[LDA] wurtzite AlN with In on 16.7% of the cation sites, (0001) film at +3% biaxial strain, one quasi-random Al40In8N48 cell (remark: not checked against measurements): static permittivity perpendicular to c (at fixed strain) = 9.36, static permittivity along c (at fixed strain) = 10.89
[PBEsol] wurtzite GaN with Zn on 8.33% of the cation sites and Ge on 8.33% of the cation sites, stress-free, one quasi-random Ga40Zn4Ge4N48 cell (remark: not checked against measurements): static permittivity perpendicular to c (at fixed strain) = 10.49, static permittivity along c (at fixed strain) = 11.71
[HSE06] Al0.75Sc0.25N (wurtzite), Zr content 6.25% of cation sites, compensating cation vacancies 2.08% of cation sites, σ = 0, single SQS configuration, Al32Sc12Zr3N48: static permittivity perpendicular to c (at fixed strain) = 9.45, static permittivity along c (at fixed strain) = 15.01
[HSE06] wurtzite GaN co-doped with Sr (4.17% of cation sites) and Zr (4.17% of cation sites), σ = 0, single SQS configuration, Ga44Sr2Zr2N48 (remark: not checked against measurements): static permittivity perpendicular to c (at fixed strain) = 9.86, static permittivity along c (at fixed strain) = 11.42
[PBEsol] wurtzite GaN doped with 8.33% B on the cation sites, σ = 0, single SQS configuration, Ga44B4N48 (remark: not checked against measurements): static permittivity perpendicular to c (at fixed strain) = 10.24, static permittivity along c (at fixed strain) = 11.44
[PBEsol] B4-type AlN with 16.7% of its cation sites occupied by La, columnar dopant ordering along the c axis, σ = 0, Al40La8N48 supercell: static permittivity perpendicular to c (at fixed strain) = 12.22, static permittivity along c (at fixed strain) = 12.84
[PBEsol] wurtzite-type ZnO, (0001)-oriented film, -1% biaxial strain (remark: not checked against measurements): static permittivity perpendicular to c (at fixed strain) = 9.86, static permittivity along c (at fixed strain) = 10.65
[r2SCAN] AlN (wurtzite), Zr content 6.25% of cation sites, compensating cation vacancies 2.08% of cation sites, (0001) film, equibiaxial strain +1%, one SQS realization, cell contents Al44Zr3N48 (remark: not checked against measurements): static permittivity perpendicular to c (at fixed strain) = 8.53, static permittivity along c (at fixed strain) = 11.85
[LDA] oxygen-deficient wurtzite Zn0.67Mg0.33O (2.08% of O sites vacant, no charge compensation), σ = 0, single SQS configuration, Zn32Mg16O47 (remark: not checked against measurements): static permittivity perpendicular to c (at fixed strain) = 7.88, static permittivity along c (at fixed strain) = 8.75
[r²SCAN+rVV10] wurtzite GaN doped with 33.3% Sc on the cation sites, (0001) film, equibiaxial strain -2%, one SQS realization, cell contents Ga32Sc16N48 (remark: not checked against measurements): static permittivity perpendicular to c (at fixed strain) = 10.33, static permittivity along c (at fixed strain) = 12.07
[r2SCAN] wurtzite AlN with Ca on 25% of the cation sites and Ge on 25% of the cation sites, stress-free, one quasi-random Al24Ca12Ge12N48 cell: static permittivity perpendicular to c (at fixed strain) = 10.35, static permittivity along c (at fixed strain) = 11.38
[r²SCAN+rVV10] wurtzite GaN co-doped with Ca (4.17% of cation sites) and Zr (4.17% of cation sites), σ = 0, single SQS configuration, Ga44Ca2Zr2N48 (remark: not checked against measurements): static permittivity perpendicular to c (at fixed strain) = 10.00, static permittivity along c (at fixed strain) = 11.44